First-principles data

Q: What does DFT-PBEsol give for Ta at the Σ3 (112)[1-10] symmetric tilt grain boundary in fcc Cu (1.6 solute atoms per nm²) (remark: the same calculation in r2SCAN missed its lab check)?
A: The segregation energy from its most stable site in bulk Cu (negative if bound) (most stable site) is -0.31 eV.